DFT results

trigonal Al1 B1 N2 in P3m1, ε_[0001] = -1.2%, uniaxial; GGA-PBEsol; static dielectric constant ε0: 10
AlB2-type ScB₂ in P6/mmm, ε_[11̄00] = -0.5%, uniaxial; GGA-PBE; lowest Γ-point phonon frequency excluding acoustic modes (imaginary reported as negative): 414.2 cm-1